Simulation summary

| Formula | Case | Functional | Remark | Bond length averaged over the stretching bonds [Å] | Axial component of the bond's Cartesian interatomic force constant [eV/Å²] | Weight of the assigned motion in the band [%] |
|---|---|---|---|---|---|---|
| hydroxylated (101) face of α-cristobalite SiO$_2$ with 4.9 OH nm⁻² present as single silanols | band of the C-H stretch of CH2 bonded to C and N (mixed with the antisymmetric C-H stretch of CH2 bonded to two C; the highest in wavenumber of 3 such; one mode per cell) at the reacting site after the step O-H* + SiMe3(NC4H8) → O-SiMe2(NC4H8)* + CH4, 1.6 nm² cell | r2SCAN+rVV10 | the product may have lower forms | 1.091 | 30.7 | 77 |